Ga5La4Y (space group P4/mmm), (101) facet, slab thickness = 14.4 Å by DFT (LDA) → density of electronic states g(E) within roughly 0.2 eV on either side of the Fermi level 0.754 states/eV per atom
HfNbPd, (100)-oriented slab, thickness ≈ 8 Å, indices referred to the ordered cell, Pt substituted for the outermost Pd by DFT-r2SCAN → density of electronic states g(E) within roughly 0.2 eV on either side of the Fermi level 0.779 states/eV per atom
Ni3Rh (space group Pm-3m), (111) facet, slab thickness = 8.2 Å by HSEsol (remark: doubtful) → density of electronic states g(E) within roughly 0.2 eV on either side of the Fermi level 0.281 states/eV per atom
Al5Ni (space group P-3m1), (11-20) facet, slab thickness = 8.4 Å by mBEEF → density of electronic states g(E) within roughly 0.2 eV on either side of the Fermi level 0.410 states/eV per atom
CoFe2Ni3 (space group Cmmm), (100) facet, slab thickness = 3.5 Å by DFT-HSE06 → density of electronic states g(E) within roughly 0.2 eV on either side of the Fermi level 0.192 states/eV per atom, degree of spin polarisation around E_F 15.12 %, largest atomic spin magnetic moment 3.343 μ_B
CoHfSi2Zr (space group C2/m), (010) facet, slab thickness = 5.8 Å by DFT-PBEsol → density of electronic states g(E) within roughly 0.2 eV on either side of the Fermi level 0.979 states/eV per atom
RhNi3Se8 (space group P-3m1), sheet, 2 layers by HSE06+D3(BJ) → density of electronic states g(E) within roughly 0.2 eV on either side of the Fermi level 0.210 states/eV per atom
CuGaZn3 (space group Cmcm), (010) facet, slab thickness = 5.7 Å by HISS (remark: doubtful) → density of electronic states g(E) within roughly 0.2 eV on either side of the Fermi level 0.208 states/eV per atom
Mg3Zn2In (space group P4/mmm), (110) surface, 6.9 Å film by HISS (remark: doubtful) → density of electronic states g(E) within roughly 0.2 eV on either side of the Fermi level 0.278 states/eV per atom
BaCaZn (space group I4mm), (110) facet, slab thickness = 13.6 Å by vdW-DF3-opt2 → density of electronic states g(E) within roughly 0.2 eV on either side of the Fermi level 1.031 states/eV per atom
Ir2Rh (space group I4/mmm), (001) surface, 11.4 Å film by DFT-PBEsol → density of electronic states g(E) within roughly 0.2 eV on either side of the Fermi level 1.157 states/eV per atom
Ni3WZn2 (space group P4/mmm), (101) facet, slab thickness = 7.7 Å by r²SCAN+SOC → density of electronic states g(E) within roughly 0.2 eV on either side of the Fermi level 0.593 states/eV per atom